First-principles data

Compound  Symmetry  Case  Theory  Remark  Hole mass (harmonic mean over directions) [m_e]
Pb₂AlTaO₆  P4/mmm  -  LDA  -  0.467
HfZrGe₂O₈  I4̄  -0.8% biaxial strain in the (001) plane  revTPSS  doubtful  1.401
Al₅P₃As₂  R3m  -  LDA  -  0.302
CsPbClBr2  P4/mmm  -  LDA  -  0.180